First-principles data

When Ag₂ZrP₂ [P3̄m1] is calculated with HSE, the bulk modulus B_0 is 106 GPa.
When Sr₄As₂HBr [R3̄m] is calculated with rev-vdW-DF2, the enthalpy of formation is -1.27 eV/atom.